DFT results

1T-ZrSe2; DFT-LDA (remark: doubtful: it includes the strain energy of another functional's geometry); relative energy E_rel (reference: P42/nmc structure): -227.1 meV atom⁻¹